Computed values

rev-vdW-DF2 with spin-orbit coupling run on two-layer PtSSe on PtSe₂ heterostructure in the AbC AcB stacking, with S-Pt-Se sequence from the bottom in the top layer, stacking listed bottom to top, anions in uppercase, layers strained to a common in-plane lattice constant (remark: not checked against measurements) finished: E_VBM relative to the top-surface vacuum level, at k = Γ + 0.24(K − Γ) = -4.851 eV, proportion of the valence-band-edge state localised in layer 1 from the bottom = 69 %, proportion of the valence-band-edge state localised in layer 2 from the bottom = 31 %, CBM energy vs. the upper vacuum level (at 0.50 of Γ→M) = -4.470 eV, layer 1 character of the conduction-band minimum (bottom layer = 1) = 26 %, layer 2 character of the conduction-band minimum (bottom layer = 1) = 74 %